| formula | symmetry | theory | result |
|---|---|---|---|
| NaSb(SO$_4$)$_2$ | C2/m | r2SCAN meta-GGA | modulus of the antimony nuclear quadrupole coupling e²Qq/h 32.0 MHz; highest pure quadrupole resonance frequency of antimony 9.46 MHz; principal EFG component V$_{zz}$ at the S site -3.08 ×10²¹ V/m²; sulfur electric field gradient (EFG) asymmetry parameter 0.14; modulus of the sulfur nuclear quadrupole coupling e²Qq/h 5.16 MHz; highest pure quadrupole resonance frequency of sulfur 2.59 MHz |
| NaLiHfCl$_6$ | P$\bar{3}$1c | r2SCAN+rVV10 | modulus of the lithium nuclear quadrupole coupling e²Qq/h 0.0065 MHz; highest pure quadrupole resonance frequency of lithium 0.0032 MHz; principal EFG component V$_{zz}$ at the Hf site 0.35 ×10²¹ V/m²; hafnium electric field gradient (EFG) asymmetry parameter 0.00; modulus of the hafnium nuclear quadrupole coupling e²Qq/h 28.2 MHz; highest pure quadrupole resonance frequency of hafnium 6.05 MHz |
| K2[B(OH)3](C2O4) | Pnma | r2SCAN+rVV10 | modulus of the boron nuclear quadrupole coupling e²Qq/h 2.48 MHz; highest pure quadrupole resonance frequency of boron 1.25 MHz |
| ScMnB$_4$ | P6/mmm | r2SCAN meta-GGA | modulus of the manganese nuclear quadrupole coupling e²Qq/h 11.8 MHz; highest pure quadrupole resonance frequency of manganese 3.55 MHz; principal EFG component V$_{zz}$ at the B site 0.75 ×10²¹ V/m²; boron electric field gradient (EFG) asymmetry parameter 0.00; modulus of the boron nuclear quadrupole coupling e²Qq/h 0.733 MHz; highest pure quadrupole resonance frequency of boron 0.366 MHz |
| Ba$_2$CuAuP$_2$ | P$\bar{6}$m2 | r2SCAN+rVV10 | modulus of the copper nuclear quadrupole coupling e²Qq/h 60.0 MHz; highest pure quadrupole resonance frequency of copper 30.0 MHz |
| Zr$_5$Co$_2$Bi | I4/mcm | r2SCAN meta-GGA | modulus of the bismuth nuclear quadrupole coupling e²Qq/h 136 MHz; highest pure quadrupole resonance frequency of bismuth 22.7 MHz |
| Hf$_3$Nb$_2$Ga$_3$ | P6$_3$/mcm | r2SCAN meta-GGA | modulus of the niobium nuclear quadrupole coupling e²Qq/h 26.5 MHz; highest pure quadrupole resonance frequency of niobium 4.42 MHz; principal EFG component V$_{zz}$ at the Ga site 5.27 ×10²¹ V/m²; gallium electric field gradient (EFG) asymmetry parameter 0.47; modulus of the gallium nuclear quadrupole coupling e²Qq/h 21.8 MHz; highest pure quadrupole resonance frequency of gallium 11.3 MHz |
| Nb$_2$Co$_3$Ge | P6$_3$/mmc | r2SCAN meta-GGA | modulus of the cobalt nuclear quadrupole coupling e²Qq/h 32.4 MHz; highest pure quadrupole resonance frequency of cobalt 6.91 MHz; principal EFG component V$_{zz}$ at the Ge site 1.01 ×10²¹ V/m²; germanium electric field gradient (EFG) asymmetry parameter 0.00; modulus of the germanium nuclear quadrupole coupling e²Qq/h 4.76 MHz; highest pure quadrupole resonance frequency of germanium 0.794 MHz |
| Rb2KHgF6 | P-1 | r2SCAN meta-GGA | modulus of the potassium nuclear quadrupole coupling e²Qq/h 2.36 MHz; highest pure quadrupole resonance frequency of potassium 1.25 MHz |
| Co$_2$Ni$_9$Ga | P4/mmm | r2SCAN meta-GGA | modulus of the gallium nuclear quadrupole coupling e²Qq/h 0.526 MHz; highest pure quadrupole resonance frequency of gallium 0.263 MHz |
| CaLa2Ni4Al2 | C2/m | r2SCAN meta-GGA | modulus of the lanthanum nuclear quadrupole coupling e²Qq/h 33.3 MHz; highest pure quadrupole resonance frequency of lanthanum 7.12 MHz; principal EFG component V$_{zz}$ at the Al site 3.75 ×10²¹ V/m²; aluminum electric field gradient (EFG) asymmetry parameter 0.30; modulus of the aluminum nuclear quadrupole coupling e²Qq/h 13.3 MHz; highest pure quadrupole resonance frequency of aluminum 3.92 MHz |
| Sn$_6$TaOF$_{15}$ | Cc | r2SCAN meta-GGA | modulus of the oxygen nuclear quadrupole coupling e²Qq/h 1.67 MHz; highest pure quadrupole resonance frequency of oxygen 0.476 MHz |
| HfNbAu$_6$ | C2/m | r2SCAN meta-GGA | modulus of the niobium nuclear quadrupole coupling e²Qq/h 48.7 MHz; highest pure quadrupole resonance frequency of niobium 8.10 MHz |
| SrPdGa$_2$ | R$\bar{3}$m | r2SCAN meta-GGA | modulus of the palladium nuclear quadrupole coupling e²Qq/h 80.4 MHz; highest pure quadrupole resonance frequency of palladium 24.1 MHz; principal EFG component V$_{zz}$ at the Ga site 6.95 ×10²¹ V/m²; gallium electric field gradient (EFG) asymmetry parameter 0.00; modulus of the gallium nuclear quadrupole coupling e²Qq/h 28.7 MHz; highest pure quadrupole resonance frequency of gallium 14.4 MHz |
| K$_3$In$_2$Bi$_2$ | Immm | r2SCAN+rVV10 | modulus of the bismuth nuclear quadrupole coupling e²Qq/h 389 MHz; highest pure quadrupole resonance frequency of bismuth 60.7 MHz |
| tetragonal Sr4AuN | #88 | r2SCAN meta-GGA | modulus of the nitrogen nuclear quadrupole coupling e²Qq/h 0.787 MHz; highest pure quadrupole resonance frequency of nitrogen 0.590 MHz |
| La$_3$IrPt$_2$Ga$_3$ | P$\bar{6}$2m | r2SCAN meta-GGA | modulus of the gallium nuclear quadrupole coupling e²Qq/h 32.2 MHz; highest pure quadrupole resonance frequency of gallium 17.0 MHz |
| HfTiCu2Ge4 | P4mm | r2SCAN meta-GGA | modulus of the titanium nuclear quadrupole coupling e²Qq/h 6.93 MHz; highest pure quadrupole resonance frequency of titanium 1.48 MHz; principal EFG component V$_{zz}$ at the Cu site 1.13 ×10²¹ V/m²; copper electric field gradient (EFG) asymmetry parameter 0.67; modulus of the copper nuclear quadrupole coupling e²Qq/h 5.99 MHz; highest pure quadrupole resonance frequency of copper 3.21 MHz |
| RbLaPdO$_3$ | C2/m | r2SCAN meta-GGA | modulus of the lanthanum nuclear quadrupole coupling e²Qq/h 29.2 MHz; highest pure quadrupole resonance frequency of lanthanum 5.82 MHz |
| MoO$_3$ | R3c | r2SCAN meta-GGA | modulus of the oxygen nuclear quadrupole coupling e²Qq/h 2.01 MHz; highest pure quadrupole resonance frequency of oxygen 0.566 MHz |
| SrMn2Si2 | I4/mmm | r2SCAN meta-GGA | modulus of the manganese nuclear quadrupole coupling e²Qq/h 8.15 MHz; highest pure quadrupole resonance frequency of manganese 2.45 MHz; principal EFG component V$_{zz}$ at the Si site 3.67 ×10²¹ V/m²; silicon electric field gradient (EFG) asymmetry parameter 0.00 |
| TiTaPt$_2$ | Cmmm | r2SCAN meta-GGA | modulus of the tantalum nuclear quadrupole coupling e²Qq/h 598 MHz; highest pure quadrupole resonance frequency of tantalum 128 MHz |
| C$_{10}$H$_{11}$Br$_3$N$_4$NiO | P$\bar{1}$ | r2SCAN+rVV10 | modulus of the oxygen nuclear quadrupole coupling e²Qq/h 9.12 MHz; highest pure quadrupole resonance frequency of oxygen 2.55 MHz |
| CaMgTaN$_3$ | P2$_1$/m | r2SCAN meta-GGA | modulus of the magnesium nuclear quadrupole coupling e²Qq/h 8.10 MHz; highest pure quadrupole resonance frequency of magnesium 2.43 MHz; principal EFG component V$_{zz}$ at the Ta site 9.04 ×10²¹ V/m²; tantalum electric field gradient (EFG) asymmetry parameter 0.65; modulus of the tantalum nuclear quadrupole coupling e²Qq/h 693 MHz; highest pure quadrupole resonance frequency of tantalum 142 MHz |
| SrGaAl | P$\bar{6}$m2 | r2SCAN meta-GGA | modulus of the gallium nuclear quadrupole coupling e²Qq/h 21.7 MHz; highest pure quadrupole resonance frequency of gallium 10.8 MHz; principal EFG component V$_{zz}$ at the Al site 1.69 ×10²¹ V/m²; aluminum electric field gradient (EFG) asymmetry parameter 0.00; modulus of the aluminum nuclear quadrupole coupling e²Qq/h 5.98 MHz; highest pure quadrupole resonance frequency of aluminum 1.80 MHz |
| NaCuGa$_2$Se$_4$ | I$\bar{4}$ | r2SCAN meta-GGA | modulus of the copper nuclear quadrupole coupling e²Qq/h 16.2 MHz; highest pure quadrupole resonance frequency of copper 8.11 MHz; principal EFG component V$_{zz}$ at the Se site -27.0 ×10²¹ V/m²; selenium electric field gradient (EFG) asymmetry parameter 0.54 |
| C16H28CoN2O8 | P-1 | r2SCAN+rVV10 | modulus of the cobalt nuclear quadrupole coupling e²Qq/h 129 MHz; highest pure quadrupole resonance frequency of cobalt 25.8 MHz |
| ordered Mg$_{0.5}$Zn$_{0.5}$Te | Pmc2$_1$ | r2SCAN+rVV10 | modulus of the zinc nuclear quadrupole coupling e²Qq/h 1.21 MHz; highest pure quadrupole resonance frequency of zinc 0.333 MHz |
| Mg$_2$Pt$_6$B | P4/mmm | r2SCAN meta-GGA | modulus of the boron nuclear quadrupole coupling e²Qq/h 0.160 MHz; highest pure quadrupole resonance frequency of boron 0.080 MHz |
| Ca$_2$Sc$_2$Sb$_2$P | I4/mmm | r2SCAN+rVV10 | modulus of the scandium nuclear quadrupole coupling e²Qq/h 49.5 MHz; highest pure quadrupole resonance frequency of scandium 10.5 MHz; principal EFG component V$_{zz}$ at the Sb site -6.37 ×10²¹ V/m²; antimony electric field gradient (EFG) asymmetry parameter 0.00; modulus of the antimony nuclear quadrupole coupling e²Qq/h 83.6 MHz; highest pure quadrupole resonance frequency of antimony 25.1 MHz |
| MgSb$_2$H$_2$F$_{14}$ | Pnma | r2SCAN meta-GGA | modulus of the hydrogen nuclear quadrupole coupling e²Qq/h 0.228 MHz; highest pure quadrupole resonance frequency of hydrogen 0.172 MHz |
| CsRb$_2$ScI$_6$ | R3 | r2SCAN+rVV10 | modulus of the scandium nuclear quadrupole coupling e²Qq/h 0.136 MHz; highest pure quadrupole resonance frequency of scandium 0.029 MHz |